First-principles data

Task: estimate the ωB97M-V/C-PCM//B3LYP-D4 result for the aqueous cleavage of the Si-N bond of Si(NHSiH$_3$)(OH)$_2$-NHSiH$_3$ (a cluster model of silicon nitride) by the HO$_2$⁻ anion with its O-O bond intact (3 additional explicit H₂O, etchant at 1 mol L⁻¹, associative reaction path) (remark: this method missed its lab check).
Answer: Gibbs energy of the reactant complex relative to the separated reactants (25 °C) -12.1 kJ/mol, Gibbs energy of the first transition state relative to the separated reactants (Si-O forms, 25 °C) 26.7 kJ/mol, Gibbs energy of the first intermediate relative to the separated reactants (adduct, 25 °C) 5.2 kJ/mol, Gibbs energy of the second transition state relative to the separated reactants (H transfer, 25 °C) 48.1 kJ/mol, Gibbs energy of the second intermediate relative to the separated reactants (adduct, 25 °C) 21.9 kJ/mol and Gibbs energy of the third transition state relative to the separated reactants (Si-N breaks, 25 °C) 21.7 kJ/mol

Task: estimate the ωB97M-V/C-PCM//B3LYP-D4 result for the oxidative attack of HO$_2$⁻ on the Si–Si bond of the SiF$_3$–SiH$_2$SiH$_3$ cluster model of Si in water (3 additional explicit water molecules, 1 M etchant, stepwise oxidation) (remark: this method missed its lab check).
Answer: Gibbs energy of the reactant complex relative to the separated reactants (25 °C) 18.6 kJ/mol, Gibbs energy of the first intermediate relative to the separated reactants (adduct, 25 °C) -72.9 kJ/mol, Gibbs energy of the second transition state relative to the separated reactants (Si-O forms and 3 H transfers, 25 °C) -3.9 kJ/mol, Gibbs energy of the second intermediate relative to the separated reactants (adduct, 25 °C) -43.7 kJ/mol, Gibbs energy of the third transition state relative to the separated reactants (Si-O breaks, 25 °C) -44.4 kJ/mol and Gibbs energy of the third intermediate relative to the separated reactants (adduct, 25 °C) -66.7 kJ/mol